Computed values

Q: What does r2SCAN give for ordered Hf<sub>0.5</sub>Zr<sub>0.5</sub>Mn<sub>2</sub> [#186]?
A: The average Bader charge of Hf is 1.07 e, the average Bader charge of Zr is 1.18 e and the average Bader charge of Mn is -0.56 e.

Task: estimate the r2SCAN result for Bi<sub>2</sub>InRhO<sub>6</sub> [#14].
Answer: average Bader charge of Bi 1.93 e, average Bader charge of In 1.93 e, average Bader charge of Rh 1.36 e and average Bader charge of O -1.19 e

Q: What does r2SCAN give for Ti<sub>2</sub>CuIn [#123]?
A: The average Bader charge of Ti is 1.04 e, the average Bader charge of Cu is -1.26 e and the average Bader charge of In is -0.82 e.

Task: estimate the r2SCAN result for HfVAu4 [P4/mmm].
Answer: average Bader charge of Hf 1.90 e, average Bader charge of V 1.27 e and average Bader charge of Au -0.79 e

Task: estimate the r2SCAN result for Y<sub>2</sub>RuSnSi [#12].
Answer: average Bader charge of Y 1.61 e, average Bader charge of Ru -1.34 e, average Bader charge of Sn -1.50 e and average Bader charge of Si -0.39 e

Task: estimate the r²SCAN+U+rVV10 result for TlCo<sub>2</sub>SnCl<sub>8</sub> [#148].
Answer: average Bader charge of Tl 0.82 e, average Bader charge of Co 1.21 e, average Bader charge of Sn 1.71 e and average Bader charge of Cl -0.62 e

Q: What does r2SCAN give for VFe11Si4 [R-3m]?
A: The average Bader charge of V is 1.01 e, the average Bader charge of Fe is -0.04 e and the average Bader charge of Si is -0.16 e.

Q: What does r2SCAN give for EuNb<sub>2</sub>V<sub>2</sub>O<sub>11</sub> [#166]?
A: The average Bader charge of Eu is 1.86 e, the average Bader charge of Nb is 2.92 e, the average Bader charge of V is 2.27 e and the average Bader charge of O is -1.11 e.

Task: estimate the r2SCAN result for IrPtGe<sub>2</sub> [#11].
Answer: average Bader charge of Ir -0.64 e, average Bader charge of Pt -0.63 e and average Bader charge of Ge 0.63 e

Q: What does r2SCAN give for ZrMnNi [Amm2]?
A: The average Bader charge of Zr is 1.24 e, the average Bader charge of Mn is -0.30 e and the average Bader charge of Ni is -0.95 e.

Task: estimate the r2SCAN result for ordered Ba<sub>0.25</sub>Sr<sub>0.75</sub>NbO<sub>3</sub> [#123].
Answer: average Bader charge of Ba 1.55 e, average Bader charge of Sr 1.64 e, average Bader charge of Nb 2.48 e and average Bader charge of O -1.36 e

Task: estimate the r²SCAN+rVV10 result for CaYAgTe<sub>3</sub> [#62].
Answer: average Bader charge of Ag -0.02 e, average Bader charge of Ca 1.49 e, average Bader charge of Y 1.85 e and average Bader charge of Te -1.11 e